Calculated properties

crystal  system  method  remark  axial hyperfine parameter b of ⁹¹Zr (defined by A∥ = a + 2b) [MHz]
baddeleyite (O2Zr)  Zr_i, charge -1, spin 1/2, about C1 symmetry, nucleus: Zr with 6 O at 2.13 to 2.48 Å and 2 Zr at 2.63 to 2.67 Å, part of the defect, 2.67 Å from the atom with the most spin  DD-PBE0 on HSE06 geometries  hardly checked against measurements for such a metal; the orbital term is left out, and may be large; the isotropic part lacks core polarization  -27.5